At the HSE06-D3(BJ)//r²SCAN+rVV10 level, the reaction O-H* + MoCl5 → O-MoCl4* + HCl at a full inhibitor layer of aniline (bound by aniline + OH* → C6H6N* + H2O; 4.2 per nm²) on a-HfO₂ with an OH site density of 6.7 sites/nm² (1.19 nm² supercell) (remark: not checked against measurements; one patch of a glass that a learned potential made) shows a transition-state energy referenced to the reactants at infinite separation of 1.34 eV, a ΔETS = ETS(with inhibitor) − ETS(without inhibitor), best site on each surface of 3.70 eV, a final-state energy with products adsorbed, relative to reactants at infinite separation of -0.14 eV and a ΔE_rxn (separated reactants → separated products) of 0.29 eV.
At the rev-vdW-DF2 level, a 4-atom Mo cluster on monolayer h-BN (unreacted with the surface) (remark: the same calculation in r2SCAN+rVV10 missed its lab check; the flat form isn't level) shows an energy of the heaped or upright form less the flat-lying form of -0.46 eV.
According to r²SCAN+SOC, CaAu₂ in Imma (structure optimized with r2SCAN, axes chosen so that c > b > a) has a ρλ along the a axis at constant λ of 12.9 ×10⁻¹⁶ Ω m², a resistivity–mean free path product for transport along b, constant-λ approximation of 22.5 ×10⁻¹⁶ Ω m², a ρ₀λ product along c (constant mean free path approximation) of 15.5 ×10⁻¹⁶ Ω m² and a ρλ (constant λ, from direction-averaged σ) of 16.1 ×10⁻¹⁶ Ω m².
According to ωB97M-V//ωB97X-D3(BJ), the product complex of the vapor-phase ligand redistribution WOCl₄ + AlH(CH₃)₂ → WH(O)Cl₃ + Al(CH₃)₂Cl (in the singlet electronic state) (remark: not checked against measurements) has a H(298 K) − ΣH(free reactants, 298 K) of -173.4 kJ mol⁻¹.
At the r²SCAN with HSE06 band edges level, the B(N) defect in ScAl₇N₈ in Cm (ordered alloy, Wyckoff position 2a, coordinated by 4 Al at an average distance of 1.94 Å) (remark: such peaks were too low in GaN) shows a PL peak position for radiative hole capture by the -1 charge state of 2.08 eV.
According to RPBE//rev-vdW-DF2, the surface reaction SiHF* → SiH* + F* on the Ni-terminated δ-Ni₂Si(100) surface (axes b < a < c) (remark: not checked against measurements) has a ΔE of reaction with adsorbates at infinite separation of 0.59 eV.
According to r2SCAN, the As(N) defect in YAl₃N₄ in Cm (ordered alloy, Wyckoff position 2a, coordinated by 4 Al at an average distance of 2.02 Å) has a nearest-neighbour distance dNN of As (neighbour: Al), charge 0 of 2.40 Å and an off-centre displacement of the As atom at charge 0 of 0.16 Å.
According to optB88-vdW//rev-vdW-DF2, an adlayer of ScCp on Sc/Si-terminated ScSi(010) (axes c < a < b) (1.6 nm² cell) (remark: not checked against measurements) has an adlayer formation energy per adsorbate at 0.6/nm², with bulk Sc, gaseous CH₄ and gaseous H₂ as reference states of 4.45 eV, an adlayer formation energy per adsorbate at 2.5/nm², with bulk Sc, gaseous CH₄ and gaseous H₂ as reference states of 3.73 eV, an adlayer formation energy per adsorbate at 3.1/nm², with bulk Sc, gaseous CH₄ and gaseous H₂ as reference states of 3.69 eV, an adlayer formation energy per adsorbate at 3.8/nm², with bulk Sc, gaseous CH₄ and gaseous H₂ as reference states of 3.75 eV and an adlayer formation energy per adsorbate at 4.4/nm², with bulk Sc, gaseous CH₄ and gaseous H₂ as reference states of 3.88 eV.
According to PBEsol on rescaled r²SCAN geometries, oxygen trapped by the molybdenum vacancy in Mo₃Al in Pm3̄n (remark: not checked against measurements) has a log10 of the vacancy-to-host-atom ratio at which half of the oxygen is trapped at 100 °C of -30.7, a log10 of the vacancy-to-host-atom ratio at which half of the oxygen is trapped at 400 °C of -17.2 and a log10 of the vacancy-to-host-atom ratio at which half of the oxygen is trapped at 800 °C of -11.0.
According to r²SCAN ΔSCF on r²SCAN+rVV10 geometries, an F atom (bonded to Ti of the surface; one of 2 alike) of reacted octafluorocyclobutane (split into C4F6 (on Ti) and 2 × F (on Ti)) on bare (100) face of TiN (surface concentration Γ = 0.86 nm⁻²) (remark: its lab check passed, but had no case like this; other products may be lower) has a F 1s core-electron binding energy (CEBE) from EF on a scale anchored to one measured line of 684.01 eV.
At the ωB97M-V//ωB97X-D3(BJ) level, the gas-phase dissociation BH(OEt) → B(OEt) + H (remark: not checked against measurements) shows a bond dissociation energy at 0 K of 2.24 eV.
At the rev-vdW-DF2 level, Cr_Zr in free-standing monolayer 1T-ZrSe₂ (remark: a shallow level, mostly set by the cell's size; depends on the cell's size; such values missed their lab check) shows a (0/−) thermodynamic transition level above the valence band edge of 0.16 eV, a (0/−) thermodynamic transition level below the conduction band edge of 0.30 eV and a charge-state transition energy E(0/-1) on the absolute vacuum scale of -5.61 eV.
At the r²SCAN+rVV10 level, a stack of MoSe2, WSe2 and MoSe2 (bottom to top) in AbA BcB CbC stacking (sites lettered from the bottom, anions in capitals, strained to a common lattice) (remark: not checked against measurements) shows a Δz between the facing atomic planes of layers 1 and 2 (bottom layer = 1) of 3.269 Å and a Δz between the facing atomic planes of layers 2 and 3 (bottom layer = 1) of 3.260 Å.
At the PBEsol level, wurtzite Al₀.₆₇Sc₀.₃₃N alloyed with Mg and Ti at 2.08% and 2.08% of the cation sites, respectively (fully relaxed, single Al₃₀Sc₁₆TiMgN₄₈ SQS) shows a piezoelectrically stiffened longitudinal sound velocity along the c axis of 8.32 km/s.
According to r²SCAN+rVV10, the reaction Si-C + H2O → Si-OH + H-C of one molecule with one Si-C bond in hydrogenated amorphous silicon carbonitride (SiCN:H) with 39% H (modelled as Si36N22C28H54) (at one 1.89 Å bond picked for a low product, with the attacked Si bonded to 1 H, 1 N and 2 C, and the leaving C to 1 H and 3 Si at angles of 90°, 110° and 146° to the bond, with the molecule beside it, before it reacts) (remark: the glass is a bond-switching model) has a QTAIM charge of the attacked Si center of 2.83 e, a net atomic charge of the leaving C from Bader analysis of -2.10 e, an atoms-in-molecules (AIM) net charge of the molecule's oxygen of -1.23 e and a q_Bader(transferred H) of 0.61 e.
At the rev-vdW-DF2 level, CH₃CH₂C(C)O(ads) → CH₃CHC(C)O(ads) + H(ads) on the Mo(321) surface (remark: not checked against measurements) shows a ΔE of reaction with adsorbates at infinite separation of -0.24 eV.
According to rev-vdW-DF2, gaseous Cu2(C10H19N2)2 in the saturated vapor over solid Cu2(C10H19N2)2 (C10H19N2 has SMILES CC(C)(C)N=C1CCC(C)(C)[N-]1) (molecular crystal in the P21/c structure, primitive cell of 2 formula units) (remark: this method missed its lab check on differences between like compounds; melting and decomposition are ignored; this method overstates metal-organics' vapor pressures, on average over tenfold; a very soft mode may overstate the entropy and pressure; this functional's sublimation energies depend on the pseudopotentials) has a vapor mole fraction yi at P_sat = 1 Torr of 1.
At the rev-vdW-DF2 level, the reaction Si₂H₆* + I* → SiH₃SiH₂* + HI* on Si-terminated tetragonal MoSi₂(112) (remark: not checked against measurements) shows a ΔE of reaction with adsorbates at infinite separation of 0.63 eV.
At the r²SCAN on r²SCAN+rVV10 geometries level, the reaction Y-O + HF → Y-F + H-O of one molecule with one Y-O bond in amorphous Y2O3 (mean over 3 typical bonds) (remark: the same calculation in r2SCAN+rVV10 missed its lab check on reaction energies; a learned potential made the glass; the search is unsure in glasses with a metal; at some sites the attacked bond doesn't fully break) shows a reaction energy relative to the gas-phase molecule and the pristine glass (negative = exothermic) of -0.93 eV.
At the ωB97M-V//PBE0-D3(BJ) level, the gas-phase reaction Ni(CO)3(PF3) → Ni(CO)2(PF3) + CO (remark: this method missed its lab check; unsure, as CCSD(T) disagrees) shows a bond dissociation enthalpy at 298 K of 108.6 kJ mol⁻¹, a ΔG (298 K, 1 bar) of 58 kJ mol⁻¹, a ΔG (500 K, 1 bar) of 23 kJ mol⁻¹ and a ΔG (700 K, 1 bar) of -11 kJ mol⁻¹.
At the ωB97M-V//ωB97X-D3(BJ) level, the gas-phase dissociative ionization e⁻ + TiMeF2 → TiMeF⁺ + F + 2 e⁻ (remark: not checked against measurements) shows a thermodynamic threshold energy at 0 K of 13.59 eV.
According to r²SCAN ΔSCF on r²SCAN+rVV10 geometries, an I atom (bonded to 3 Co of the surface) of reacted EtI (split into C2H5 (on Co) and I (on Co)) on bare Co(0001) (coverage 1.19 per nm²) (remark: not checked against measurements; other products may be lower) has a core-level I 3d5/2 binding-energy shift (relative to I bonded to C in gaseous EtI, after adding the adsorbate-free surface's work function) of -1.66 eV, an initial-state part of the I 3d5/2 shift (relative to I bonded to C in gaseous EtI, after adding the adsorbate-free surface's work function) of 1.48 eV and a final-state (screening) part of the I 3d5/2 shift (relative to I bonded to C in gaseous EtI, after adding the adsorbate-free surface's work function) of -3.14 eV.
According to DD-PBE0, hydrogen interstitial (H_i) in amorphous In-Zn oxide with In:Zn = 5:1 (realization no. 4 of the 174-atom cell, electron chemical potential at the CBM, atomic reference ½H₂) (remark: a learned potential made the glass; not checked against measurements; includes a lasting rearrangement of the glass) has an energy of formation at the most favourable site as a hydroxyl group with two neighbouring trapped electrons (charge -1) of -0.45 eV.
At the HSE06 level, V(In)-V(O) in bixbyite In₂O₃ in Ia3̄ (charge 0, spin 1/2, on the In site with 6 O at a mean 2.19 Å, about C1 symmetry, nucleus: In with 6 O at 2.11 to 2.22 Å, 4.66 Å from the atom with the most spin) (remark: this charge is never the stable one; the isotropic part lacks core polarization) shows a principal ¹¹⁵In hyperfine coupling constant of smallest magnitude of -10.8 MHz, an A(¹¹⁵In) principal value (second largest in magnitude) of -12.2 MHz and an A(¹¹⁵In) principal value (largest in magnitude) of -12.4 MHz.
At the rev-vdW-DF2 level, SiN(C(CH₃)(NCH₃))(CH₃)* on Ru(0001) shows an adsorbate net charge from Bader charge analysis of -0.02 e, a ΔΦ_ads at an area of 1.02 nm² per adsorbate of -1.31 eV and a largest harmonic frequency of the adsorbed species of 3031 cm⁻¹.
At the r²SCAN+rVV10 level, the band of the Mo-O stretch of O bonded to Mo (mixed with the bend of NH bonded to Al and Mo; the higher in wavenumber of 2 such; one mode per cell) at the reacting site after the step N-H* + MoO2Cl2 → N-MoO2Cl* + HCl on AlN(101̄0) passivated with one NH₂ group on every outermost Al and one H atom on every outermost N (cell area 0.9 nm²) (remark: not checked against measurements; the product may have lower forms) shows an infrared band strength per cell for out-of-plane polarisation of 4.2 km/mol.
At the r2SCAN level, C(Al)-Oᵢ in corundum (Al₂O₃) (most favourable atomic arrangement for each defect charge) (remark: not checked against measurements) shows a relaxation volume (charge state -1, electron reservoir at the VBM) of 14.8 Å³, a relaxation volume in charge state -1 with the Fermi level at the conduction band minimum of 6.9 Å³, a strain derivative of the defect formation energy, dE_f/dε, for biaxial tension in the (001) plane, q = -1, EF at the VBM of -585 meV/%, a strain derivative of the defect formation energy for uniaxial stress along [100] (tensile strain positive), charge state -1, EF at the VBM, minimum over defect orientations of -251 meV/% and a maximum strain derivative of the defect formation energy over orientations, uniaxial tension along [100], charge state -1, Fermi level at the VBM of -144 meV/%.
According to r2SCAN, near-interface oxygen vacancy in a-HfO₂/a-In₃GaZn₂O₈ (2.1 Å deep in the a-HfO₂ layer measured from interface 2, bonded to 4 Hf) (remark: one site in one model; shallow levels aren't counted; a lower structure may be missing) has a stable charge q between the valence and conduction band edges of a-In₃GaZn₂O₈ of 2 e.
According to harmonic transition-state theory on rev-vdW-DF2, HCOO(ads) → HCO(ads) + O(ads) on the Ni(111) surface (remark: this method missed its lab check on barriers) has a log₁₀ of the forward rate constant kf (s⁻¹) at 200 °C of 1.8, a log₁₀ of the forward rate constant kf (s⁻¹) at 300 °C of 3.7, a log₁₀ of the forward rate constant kf (s⁻¹) at 400 °C of 5.0 and a log10(k_rev/s⁻¹) at 300 °C, per site at unit coverages of 6.0.
At the PBE0-D3(BJ)//ωB97X-D3(BJ) level, gaseous PtOCl2(CO) (remark: the singlet is spin-contaminated, so the true gap may be twice this; strong spin-orbit coupling is left out) shows an E(singlet) − E(triplet) of 32.5 kJ mol⁻¹.
According to r2SCAN, monoclinic (P21/c) ZrO2 with Y on 3.12% of the cation sites, Ga on 3.12% of the cation sites and compensating vacancies on 1.56% of the O sites (stress-free, one quasi-random Zr30YGaO63 cell) (remark: not checked against measurements) has an average high-frequency dielectric constant ε∞ of 4.77.
At the ωB97M-V//ωB97X-D3(BJ) level, the gas-phase reaction WCl5 + Si(OH)(CH3)(OSiH3)2 → W(OSi(CH3)(OSiH3)2)Cl4 + HCl (second reactant: a molecular model of a silanol beside a methyl; surface modeled: a low-k organosilicate) (remark: not checked against measurements; strong spin-orbit coupling is left out) shows an enthalpy of activation at 298 K (doublet pathway, from separated reactants) of -25.6 kJ mol⁻¹.